Computed values

According to r2SCAN+rVV10, Ga2InSe2S (Cm, monoclinic) has a hole mass (harmonic mean over directions) of 0.286 m_e.

At the mBJ level, InPN2O (Cm, monoclinic) shows a hole mass (harmonic mean over directions) of 2.946 m_e.

According to PBEsol, MgCN2 (C2/m, monoclinic) has a hole mass (harmonic mean over directions) of 1.171 m_e.

According to PBEsol, Al2PbO4 (Ama2, orthorhombic) (remark: doubtful) has a hole mass (harmonic mean over directions) of 1.694 m_e.

At the PBEsol+U level, Ti2ZrHfO8 (P422, tetragonal) (remark: doubtful) shows a hole mass (harmonic mean over directions) of 2.435 m_e.

According to r2SCAN, Na4SiGeO6 (Cm, monoclinic) has a hole mass (harmonic mean over directions) of 3.977 m_e.

At the PBEsol level, Nb4LiNa3N8 (R-3m, rhombohedral) (remark: doubtful) shows a hole mass (harmonic mean over directions) of 0.312 m_e.

At the RPBE level, Au6SbAsS6 (R3, rhombohedral) shows a hole mass (harmonic mean over directions) of 0.704 m_e.

According to mBJ, TaSbO5 (Cc, monoclinic) has a hole mass (harmonic mean over directions) of 4.275 m_e.

According to r2SCAN, Sr2CaMoO6 (Fm-3m) (remark: doubtful) has a hole mass (harmonic mean over directions) of 1.590 m_e.

At the rev-vdW-DF2 level, an atomically thin sheet of β-CdH2O2 (2 layers) (remark: doubtful) shows a hole mass (harmonic mean over directions) of 1.149 m_e.

At the PBEsol level, ordered Cs0.25Rb0.75Cl (Im-3m, cubic) shows a hole mass (harmonic mean over directions) of 1.601 m_e, a shear modulus (Hill average) of 11.38 GPa, a Young's modulus (Hill average) of 28.62 GPa, a highest zone-centre vibration of the computed cell of 137.8 cm⁻¹, an energy of mixing from RbCl and CsCl in the Pm-3m structure of 7.904 meV/atom and a Poisson's ratio (Hill average) of 0.258.